Within r2SCAN+rVV10, Pm-3m PrMg(110) on F-43m AlP(110) (remark: this method failed a lab check: work of separation) is found to have a work of separation W_sep of 2.18 J m-2.